Computed values

| Formula | Symmetry | Functional | Result |
|---|---|---|---|
| InRu2Sc6 | Immm | r2SCAN | net magnetization 0.00 μB per atom |
| Ag2MgSe2 | P-42m | r2SCAN | mass per unit volume 5.68 g/cm^3; energy relative to the most stable decomposition products 114 meV atom⁻¹; cohesive energy 3.06 eV atom⁻¹ |